Calculated properties

| formula | symmetry | system | method | remark | result |
|---|---|---|---|---|---|
| In₂W₂N₃ | P6₃/mmc, hexagonal | treated as non-magnetic | r2SCAN | - | formation energy -0.34 eV per atom |
| BaZrNbSe₅ | P1̄, triclinic | - | r2SCAN | the magnetic order is undecided | largest atomic moment 0.11 μB; magnetisation 0.01 T; size of the spin polarisation at Fermi level 15 %; lead of parallel spins over the best other order 2 meV per magnetic atom |
| MgSO₃·5H₂O | P1, triclinic | - | r2SCAN | - | density 1.94 g/cm³; energy above competing phases 43 meV/atom; cohesive energy 3.82 eV/atom |
| Hf3Ti4Fe16Cu | P-43m | - | r2SCAN | - | shear modulus 85 GPa; Young's modulus 215 GPa |
| WSe₅ | P1̄, triclinic | - | r2SCAN+rVV10 | - | formation energy -0.28 eV per atom |
| Y₃RuSb₄ | R3̄m, rhombohedral | treated as non-magnetic | r2SCAN+rVV10 | - | volume 25.9 Å³ per atom |
| Bi₃RuO₇ | C222₁, orthorhombic | - | UppASD on a fit to orders in HSE06 | - | Néel temperature that the spin dynamics takes 352 K; frequency of the highest magnons at 300 K 16.0 THz; width of the highest magnons' line at 300 K 3.7 THz |
| Mo₃Co₂C | P4₁32, cubic | - | r2SCAN | the magnetic order is undecided | largest atomic moment 1.74 μB; magnetisation 0.50 T; size of the spin polarisation at Fermi level 44 %; lead of parallel spins over the best other order 4 meV per magnetic atom |
| Si3B3P3H16 | I212121 | - | r2SCAN | - | volume 41.5 Å³ per atom |
| ordered AgThNTe₀.₅Se₀.₅ | P4/nmm, tetragonal | - | HSE06 | - | calculated least direct gap 1.34 eV |
| CsV2F6 | Imma | - | r2SCAN+U | - | formation energy -3.19 eV per atom |
| Zn6Fe10S21 | Cm | - | r2SCAN | - | volume 19.7 Å³ per atom |
| Ni3Pd5Ag | Cmmm | - | PBEsol+DMFT at 600 K with a fixed double counting | - | magnetic ions' share of the states at the poorer edge of the gap by DMFT, taken as 0 if there is no gap or a wide band sets it 0.00 % |
| Ba₂CuSe₃ | P4/nmm, tetragonal | - | r2SCAN | - | formation energy -1.66 eV per atom |
| GeAs2S5 | P21/c | - | r2SCAN+rVV10 | - | volume 24.5 Å³ per atom |
| Ni₆PdPt | Fm3̄m, cubic | - | r2SCAN | - | largest atomic moment 0.87 μB; magnetisation 0.67 T; size of the spin polarisation at Fermi level 75 %; lead of parallel spins over the best other order 62 meV per magnetic atom |
| Ba₃Ni₂O₅ | Immm, orthorhombic | - | r2SCAN+U | - | density 6.44 g/cm³; energy above competing phases 107 meV/atom |
| Cr₃RuN | Pm3̄m, cubic | - | r2SCAN | - | volume 11.8 Å³ per atom |
| Mn₃Al₄Si₂ | C2, monoclinic | - | r2SCAN | - | shear modulus 85 GPa; Young's modulus 194 GPa |
| Cs₅Au₆ | P4/mmm, tetragonal | - | r2SCAN | - | formation energy -0.30 eV per atom |
| La3Cu2O7 | Cmcm | - | r2SCAN+U | - | volume 12.8 Å³ per atom |
| YNiInO₅ | Pbam, orthorhombic | treated as non-magnetic | r2SCAN+U | - | density 6.10 g/cm³ |
| CoHfS₃ | C2/m, monoclinic | - | r2SCAN+rVV10 | - | density 5.41 g/cm³; energy above competing phases 103 meV/atom; cohesive energy 5.36 eV/atom |
| Bi₂Cu₂Se₅ | P3̄m1, trigonal | - | HSE06+D3 | - | density 7.20 g/cm³ |
| Al₃C₂ | R3̄m, rhombohedral | - | r2SCAN | - | density 2.91 g/cm³; energy above competing phases 24 meV/atom; cohesive energy 5.38 eV/atom; states at Fermi level 0.03 per eV per atom |
| LiSi₂O₃N | Pc, monoclinic | - | r2SCAN | - | magnetic moment 0.00 μB per atom |
| Y₂Zn₆Ge₃ | P6̄2m, hexagonal | - | r2SCAN | - | magnetic moment 0.00 μB per atom |
| Mg₂O | P3̄m1, trigonal | - | r2SCAN | - | formation energy -1.95 eV per atom |
| MgCN₂ | R3̄m, rhombohedral | - | diffusion Monte Carlo on cohesion (with LDA's fixed nodes, against r2SCAN) | - | correction by diffusion Monte Carlo to the cohesive energy -0.09 eV per atom |
| ordered Sr₀.₅Ca₀.₅AuAs | Pnnm, orthorhombic | - | r2SCAN | - | formation energy -1.02 eV per atom |
| CoSc2VN4 | Pmn21 | - | r2SCAN | - | magnetic moment 0.00 μB per atom |
| Cu3VO3 | P-3 | - | r2SCAN+U | - | volume 11.3 Å³ per atom |